First-principles data

- TiZr2HfO8 (space group Pm, No. 6), under biaxial strain of +1% in the (001) plane: r²SCAN unit-cell parameter a 6.421 angstrom, b 3.998 angstrom, unit-cell edge length c 9.338 angstrom, mass density 3.718 g cm⁻³, mean NN distance 1.940 angstrom, distance from oxygen to the closest atom in its first coordination shell 1.802 angstrom
- In3GaP3Sb (space group R3m), +3% uniaxial strain along [1-100]: r²SCAN unit-cell parameter a 4.303 angstrom, unit-cell edge length c 41.04 angstrom, mass density 4.857 g cm⁻³, mean NN distance 2.522 angstrom, distance from antimony to the closest atom in its first coordination shell 2.620 angstrom, d_max from Sb to its first coordination shell 2.832 angstrom